{"formula": "O10Ta3V", "sg": "Amm2", "case": "biaxially strained by -0.8% in the (001) plane", "xc": "GGA-PBEsol", "E_strained − E_unstrained [meV atom⁻¹]": 1.110, "direction-averaged in-plane stress σ_ip (positive for tension) [GPa]": -1.381}
{"formula": "C7Si6Sn", "sg": "R3m", "case": "uniaxial [0001] strain of +1.2%", "xc": "GGA-PBEsol", "E_strained − E_unstrained [meV atom⁻¹]": 2.382, "uniaxial stress σ (positive in tension) [GPa]": 5.777}
{"formula": "N2RuZr", "sg": "R-3m", "case": "+3% uniaxial deformation along [11-20], cell otherwise fixed", "xc": "SevenNet-0+D3(BJ) (machine-learned potential)", "E_strained − E_unstrained [meV atom⁻¹]": 8.400, "uniaxial stress σ (positive in tension) [GPa]": 8.463}
{"formula": "AsF5", "sg": "I4/m", "case": "biaxially strained by +1% in the (001) plane", "xc": "rev-vdW-DF2", "E_strained − E_unstrained [meV atom⁻¹]": -0.016, "direction-averaged in-plane stress σ_ip (positive for tension) [GPa]": 0.196}
{"formula": "HfO8Zr3", "sg": "Pmm2", "case": "(100)-plane biaxial strain: +2%, cell clamped out of plane", "xc": "GGA-PBEsol", "E_strained − E_unstrained [meV atom⁻¹]": 9.843, "direction-averaged in-plane stress σ_ip (positive for tension) [GPa]": 7.224}
{"formula": "Mg2GeSiO6", "sg": "Cc", "case": "+2.4% biaxial strain in the (010) plane", "xc": "GGA-PBEsol", "E_strained − E_unstrained [meV atom⁻¹]": 8.173, "direction-averaged in-plane stress σ_ip (positive for tension) [GPa]": 5.242}
{"formula": "Bi5SbTe6", "sg": "P3m1", "case": "(0001)-plane biaxial strain: +1.5%, cell clamped out of plane", "xc": "PBE+D3(BJ)", "E_strained − E_unstrained [meV atom⁻¹]": 4.331, "direction-averaged in-plane stress σ_ip (positive for tension) [GPa]": 1.366}
{"formula": "In2SeTe", "case": "two-dimensional (2D) nanosheet, +2.25% in-plane biaxial strain", "xc": "GGA-PBEsol", "E_strained − E_unstrained [meV atom⁻¹]": 6.542, "avg. in-plane σ_2D (tension > 0) [N/m]": 1.256}
{"formula": "HfVO4", "sg": "P21/c", "case": "+1.6% uniaxial strain along [010], other dimensions held", "xc": "MACE-MPA-0 (machine-learned potential)", "E_strained − E_unstrained [meV atom⁻¹]": 2.471, "uniaxial stress σ (positive in tension) [GPa]": 4.251}
{"formula": "ReSSe3W", "case": "two-dimensional (2D) nanosheet, +1.5% in-plane biaxial strain", "xc": "MACE-MPA-0 (machine-learned potential)", "E_strained − E_unstrained [meV atom⁻¹]": 7.503, "avg. in-plane σ_2D (tension > 0) [N/m]": 2.444}
{"formula": "LiMnS2", "sg": "R-3m", "case": "-2.25% biaxial strain in the (10-10) plane, other dimensions held", "xc": "PET-OMat-S (machine-learned potential)", "remark": "not the ground state", "E_strained − E_unstrained [meV atom⁻¹]": 5.907, "direction-averaged in-plane stress σ_ip (positive for tension) [GPa]": -2.689}
{"formula": "Ba3O9Ti2Zr", "sg": "Pmm2", "case": "uniaxial [001] strain of -1%", "xc": "MACE-MPA-0 (machine-learned potential)", "E_strained − E_unstrained [meV atom⁻¹]": 0.553, "uniaxial stress σ (positive in tension) [GPa]": -1.270}
{"formula": "CdO3Sn", "sg": "C2/m", "case": "biaxially strained by -0.8% in the (100) plane", "xc": "MACE-MPA-0 (machine-learned potential)", "E_strained − E_unstrained [meV atom⁻¹]": 0.760, "direction-averaged in-plane stress σ_ip (positive for tension) [GPa]": -1.105}
{"formula": "B2 MnNi", "sg": "Pm-3m", "case": "(001)-plane biaxial strain: +2%, cell clamped out of plane", "xc": "MEAM (force field)", "E_strained − E_unstrained [meV atom⁻¹]": 7.806, "direction-averaged in-plane stress σ_ip (positive for tension) [GPa]": 5.117}
{"formula": "rock-salt PbTe", "sg": "Fm-3m", "case": "(110)-plane biaxial strain: -1.5%, cell clamped out of plane", "xc": "GFN1-xTB (tight binding)", "E_strained − E_unstrained [meV atom⁻¹]": 10.11, "direction-averaged in-plane stress σ_ip (positive for tension) [GPa]": -3.595}
{"formula": "WC-type NW", "case": "biaxially strained by +1% in the (0001) plane", "xc": "PET-MAD-S 1.6 (machine-learned potential)", "E_strained − E_unstrained [meV atom⁻¹]": 3.275, "direction-averaged in-plane stress σ_ip (positive for tension) [GPa]": 5.002}
{"formula": "CdO6Si2Zn", "sg": "R3", "case": "uniaxial [1-100] strain of -3%", "xc": "PET-OMAD-S (machine-learned potential)", "E_strained − E_unstrained [meV atom⁻¹]": 7.755, "uniaxial stress σ (positive in tension) [GPa]": -8.320}
{"formula": "InGaAlN3", "sg": "Cm", "case": "+3% biaxial strain in the (001) plane", "xc": "PET-OMat-S+D3(BJ) (machine-learned potential)", "E_strained − E_unstrained [meV atom⁻¹]": 18.96, "direction-averaged in-plane stress σ_ip (positive for tension) [GPa]": 7.864}
{"formula": "In2BAlN4", "sg": "I-4", "case": "+2% biaxial strain in the (001) plane, other dimensions held", "xc": "GGA-PBEsol", "E_strained − E_unstrained [meV atom⁻¹]": 11.24, "direction-averaged in-plane stress σ_ip (positive for tension) [GPa]": 8.031}
{"formula": "AlGa2N3", "sg": "Imm2", "case": "biaxially strained by +1% in the (001) plane", "xc": "PET-OMat-S (machine-learned potential)", "E_strained − E_unstrained [meV atom⁻¹]": 1.888, "direction-averaged in-plane stress σ_ip (positive for tension) [GPa]": 2.626}
{"formula": "S2W", "case": "two-dimensional (2D) nanosheet, +1.5% in-plane uniaxial strain perpendicular to the shortest lattice vector, other dimensions fixed", "xc": "GGA-PBEsol", "E_strained − E_unstrained [meV atom⁻¹]": 3.276, "uniaxial stress (tension positive) [N/m]": 2.259}
{"formula": "AlGa2InO6", "sg": "Cm", "case": "uniaxial [010] strain of +1%", "xc": "SevenNet-l3i5 (machine-learned potential)", "E_strained − E_unstrained [meV atom⁻¹]": 0.822, "uniaxial stress σ (positive in tension) [GPa]": 2.287}
{"formula": "rock-salt NTi", "case": "uniaxial [001] strain of +0.8%", "xc": "GFN1-xTB (tight binding)", "E_strained − E_unstrained [meV atom⁻¹]": 0.581, "uniaxial stress σ (positive in tension) [GPa]": 2.079}
{"formula": "Ga2NAs", "sg": "P-4m2", "case": "+1.5% shear strain between [001] and [110]", "xc": "PET-OMat-S (machine-learned potential)", "E_strained − E_unstrained [meV atom⁻¹]": 0.597, "τ_shear [GPa]": 0.819}
{"formula": "CoLa2MnSi2", "sg": "P-4m2", "case": "uniaxial [110] strain of +1.2%", "xc": "MACE-MPA-0 (machine-learned potential)", "E_strained − E_unstrained [meV atom⁻¹]": 0.966, "uniaxial stress σ (positive in tension) [GPa]": 1.250}
{"formula": "CdZnO2", "sg": "Cm", "case": "-4.5% biaxial strain in the (001) plane, other dimensions held", "xc": "GGA-PBE", "E_strained − E_unstrained [meV atom⁻¹]": 46.80, "direction-averaged in-plane stress σ_ip (positive for tension) [GPa]": -12.20}
{"formula": "GeSi2Sn", "sg": "P3m1", "case": "uniaxial [0001] strain of +0.5%", "xc": "GFN1-xTB (tight binding)", "E_strained − E_unstrained [meV atom⁻¹]": 0.234, "uniaxial stress σ (positive in tension) [GPa]": 0.566}
{"formula": "MgNSbSi", "sg": "P3m1", "case": "uniaxial [0001] strain of -1%", "xc": "GGA-PBEsol", "E_strained − E_unstrained [meV atom⁻¹]": 0.699, "uniaxial stress σ (positive in tension) [GPa]": -1.138}
{"formula": "GaS", "case": "two-dimensional (2D) nanosheet, -3% in-plane biaxial strain", "xc": "GGA-PBEsol", "E_strained − E_unstrained [meV atom⁻¹]": 18.14, "avg. in-plane σ_2D (tension > 0) [N/m]": -3.777}
{"formula": "ferroelectric CsH2O4P", "case": "biaxially strained by -2.4% in the (001) plane", "xc": "PET-OMat-S (machine-learned potential)", "E_strained − E_unstrained [meV atom⁻¹]": 3.470, "direction-averaged in-plane stress σ_ip (positive for tension) [GPa]": -1.571}
{"formula": "wurtzite GaP", "case": "(0001)-plane biaxial strain: +1.5%, cell clamped out of plane", "xc": "GFN1-xTB (tight binding)", "E_strained − E_unstrained [meV atom⁻¹]": 5.197, "direction-averaged in-plane stress σ_ip (positive for tension) [GPa]": 2.381}
{"formula": "Al2TaTi", "sg": "P3m1", "case": "biaxially strained by +2.4% in the (0001) plane", "xc": "SevenNet-l3i5 (machine-learned potential)", "E_strained − E_unstrained [meV atom⁻¹]": 6.446, "direction-averaged in-plane stress σ_ip (positive for tension) [GPa]": 2.558}